Calculations on Cd3ZnSe2Te2 (space group Cm) (-1% uniaxial strain along [001]) with DFT-PBE yield a reciprocal of the direction-averaged inverse hole effective mass of 0.137 mₑ, a total energy per atom referenced to zero strain of 0.482 meV/atom and a uniaxial normal stress (compression negative) of -0.426 GPa.
With DFT-PBE, we obtain for RhCo (space group R-3m, no. 166) (-1.5% (0001) biaxial strain) a density of states within about 0.2 eV of the Fermi energy of 1.465 states/eV per atom, an average band velocity magnitude at EF of 3.519 10⁵ m/s, a spin polarization near EF of -27.43 %, a largest single-site spin moment (m_max) of 1.834 μB, a total energy per atom referenced to zero strain of 9.437 meV/atom and an average in-plane stress (tensile positive) of -8.019 GPa.
Calculations on LiGa3 (space group Pm-3m) (on the lattice of LiAl3) with DFT-PBEsol (remark: without LO-TO splitting) yield a top zone-centre optical mode of 314 cm⁻¹.
With DFT-PBEsol, we obtain for ZrW2MoN4 (space group P2/m, no. 10) (under uniaxial strain of +1.6% in the [100] direction) an average volume per atom of 10.4 Å³ per atom.